With DFT (r2SCAN), we obtain for orthorhombic sodium rhodium niobium oxide (NaRh<sub>2</sub>NbO<sub>6</sub>) in P2<sub>1</sub>2<sub>1</sub>2<sub>1</sub> a mass per unit volume of 6.14 g/cm^3, a ΔE vs. competing phases of 57 meV per atom and a cohesive energy (E<sub>coh</sub>) of 5.30 eV atom⁻¹.
Calculations on RhVO4 in Cmcm with hybrid DFT (HSE06) yield a computed min. direct gap of 2.36 eV.